First-principles data

CsLiCd3O4 [P21/m] / r²SCAN / volume: 16.1 Å³/atom
BOF [Pnma] / HSE / calculated least direct gap: 8.92 eV